| Compound | Symmetry | Case | Theory | Remark | Result | measured |
|---|---|---|---|---|---|---|
| Ni2NbIn | Fm-3m | - | r2SCAN meta-GGA | - | B_0 183 GPa | - |
| TlLa2BiO7 | Imma | - | HSE06 hybrid DFT | - | calculated minimum direct energy gap 1.71 eV; calculated band gap including spin-orbit coupling 1.72 eV | - |
| CoSbS3 | Pnma | - | r2SCAN meta-GGA | - | formation enthalpy -0.37 eV atom⁻¹ | - |
| NbCu3Po4(211) | P-43m | - | r2SCAN meta-GGA | may be polar | surface energy 0.54 J m⁻² | - |
| ZrGeTe | P4/nmm | no spin | r2SCAN+rVV10 | - | calculated density 7.03 g/cm³; crystal binding energy relative to isolated atoms 5.08 eV atom⁻¹; electronic DOS g(E_F) 0.183 per eV per atom | ZrGeTe (tetragonal, P4/nmm): density = 7.66 g/cm³ (X-ray density) |
| Ti4C3As | P63/mmc | - | r2SCAN meta-GGA | - | shear modulus 119 GPa; modulus of elasticity in tension 300 GPa | - |
| MnSn4O4(PO4)5 | P1 | - | r2SCAN+rVV10 | - | net magnetic moment μ 0.00 μ_B/atom | - |
| Sr16AgAu28 | P2/m | - | r2SCAN+rVV10 | - | B_0 58 GPa | - |
| Sc4GeN3 | P63/mmc | - | r2SCAN meta-GGA | - | formation enthalpy -1.83 eV atom⁻¹ | - |
| KMg2BiTe | Pnma | - | HSE06+D3 | - | calculated minimum direct energy gap 1.49 eV | - |
| K2Pb2O3 | I213 | - | r2SCAN meta-GGA | - | electron effective mass for density of states calculations 1.92 m_e; density of states effective mass of holes m_dh 0.32 m_e; r2SCAN-calculated average m_h* 0.34 m_e; closest approach in energy of the next band to the lowest conduction band in the vicinity of the CBM 0.03 eV; minimum directional electron effective mass 0.48 m_e; heaviest principal electron mass 0.48 m_e | - |
| Ba2MoO5(010) | Pna21 | - | r2SCAN meta-GGA | - | ionization potential (IP) 3.97 eV | - |
| Ta3Co3GaSiAs | C222 | (011) surface, no spin | r2SCAN meta-GGA | - | surface energy 2.78 J m⁻² | - |
| cesium tetrathioarsenate (Cs3AsS4) | Pnma | (010) surface | r2SCAN+rVV10 | - | surface energy 0.27 J m⁻² | - |
| Ni2TiTe2 | Pnma | - | r2SCAN meta-GGA | - | calculated density 6.92 g/cm³; decomposition energy (negative if stable) 55 meV per atom; crystal binding energy relative to isolated atoms 4.19 eV atom⁻¹; electronic DOS g(E_F) 0.71 per eV per atom | - |
| SrCaSeS | R3m | - | the study of doping limits (r2SCAN, against HSE06's band edges) | - | Fermi-level limit for hole doping, measured upward from the top of the valence band -0.39 eV; n-type Fermi-level pinning position below the conduction band edge -1.25 eV; larger of the n-type and p-type doping limits -0.39 eV | - |